GGA-PBEsol gives Cu3AuAg2In4Sn2 in #42 a density of states within about 0.4 eV of the Fermi level of 0.343 states/eV per atom and an energy of mixing from Au2AgIn2Sn and Cu2AgIn2Sn in the P-4m2 structure of 2.393 meV/atom. r2SCAN+SOC predicts that neutral V(Pd) in YRhPdIn in #216 (simulation box of 32 atoms) has a density of states within about 0.4 eV of the Fermi level of 0.573 states/eV per atom. r²SCAN gives Al(Ge) in CaAu2Ge2 in #139 (on 1 of 10 sublattice sites) a density of states within about 0.4 eV of the Fermi level of 0.322 states/eV per atom. DFT-LDA gives Pb(Tl) in Tl2TcF6 in #164 (on 1 of 6 sublattice sites) (remark: doubtful: the average over energy may be far from the value at the Fermi level itself, and can even change the other way) a density of states within about 0.4 eV of the Fermi level of 0.911 states/eV per atom. MS-B86bl gives neutral Ti(Ta) in Ti5TaSb2 in #115 (simulation box of 32 atoms) a density of states within about 0.4 eV of the Fermi level of 1.348 states/eV per atom. rev-vdW-DF2 gives Ni(Cu) (next to 3 Ag and 9 Cu) in Co2AgCu3 in #156 (16.7% Ni-doped) a density of states within about 0.4 eV of the Fermi level of 0.714 states/eV per atom, a spin polarisation near the Fermi level of -40.11 %, a net spin moment of the cell of 6.476 μB and a largest spin moment on one atom of 1.637 μB. r²SCAN predicts that Sr5Sn2 in #15 has a density of states within about 0.4 eV of the Fermi level of 0.457 states/eV per atom. DFT-LDA gives UNi2Si2 in #69 a density of states within about 0.4 eV of the Fermi level of 1.569 states/eV per atom and a largest spin moment on one atom of 1.431 μB. GGA-PBEsol predicts that P(C) (site 1 of 6) in ordered Ge3.5Si1.5C3 in #8 (16.7% P-doped) has a density of states within about 0.4 eV of the Fermi level of 0.168 states/eV per atom. v2-sregTM gives neutral V(Zn) (next to 3 Cu and 5 Zn) in La3Cu4Zn7 in #12 (simulation box of 28 atoms) a density of states within about 0.4 eV of the Fermi level of 0.610 states/eV per atom. MS-B86bl predicts that neutral V(Al) (12-fold site) in TiIrAl5 in #123 (simulation box of 28 atoms) has a density of states within about 0.4 eV of the Fermi level of 0.396 states/eV per atom. rMS-RPBEl gives Cu4Zn3 in #139 a density of states within about 0.4 eV of the Fermi level of 0.261 states/eV per atom. r²SCAN gives Y6CuBi2 in #157 (remark: doubtful: two programs disagree under PBEsol) a density of states within about 0.4 eV of the Fermi level of 0.690 states/eV per atom. HISS gives neutral Ge(i) in CoNbGe2 in #129 (simulation box of 32 atoms) a density of states within about 0.4 eV of the Fermi level of 0.344 states/eV per atom. GGA-PBEsol predicts that In4Bi3 in #148 has a density of states within about 0.4 eV of the Fermi level of 0.487 states/eV per atom. HSE gives neutral Y(Sn) in YAl4Sn in #216 (simulation box of 48 atoms) a density of states within about 0.4 eV of the Fermi level of 0.457 states/eV per atom. GGA-PBEsol gives Cd(Cu) (site 2 of 2) in Cu4NiSi2S7 in #1 (on 1 of 8 sublattice sites) a density of states within about 0.4 eV of the Fermi level of 0.391 states/eV per atom, a spin polarisation near the Fermi level of -24.96 %, a net spin moment of the cell of 2.654 μB and a largest spin moment on one atom of 0.761 μB. r2SCAN+rVV10 gives Zn(Cu) in tetra-auricupride (AuCu) (on 1 of 16 sublattice sites) a density of states within about 0.4 eV of the Fermi level of 0.273 states/eV per atom. rev-vdW-DF2 gives TaSiC2 in #115 a density of states within about 0.4 eV of the Fermi level of 0.275 states/eV per atom. r²SCAN predicts that Ti2Rh2ZnCu in #12 has a density of states within about 0.4 eV of the Fermi level of 0.611 states/eV per atom. GGA-PBEsol gives Ga(B) in W3B2 in #127 (on 1 of 12 sublattice sites) a density of states within about 0.4 eV of the Fermi level of 0.454 states/eV per atom. r²SCAN predicts that BaIr2Ga5 in #12 has a density of states within about 0.4 eV of the Fermi level of 0.417 states/eV per atom. HSE gives Au12In3Bi in #38 a density of states within about 0.4 eV of the Fermi level of 0.241 states/eV per atom. HSE gives neutral V(Ni) (next to 8 Ni and 4 Sb) in HfNi6Sb in #123 (simulation box of 32 atoms) a density of states within about 0.4 eV of the Fermi level of 0.343 states/eV per atom.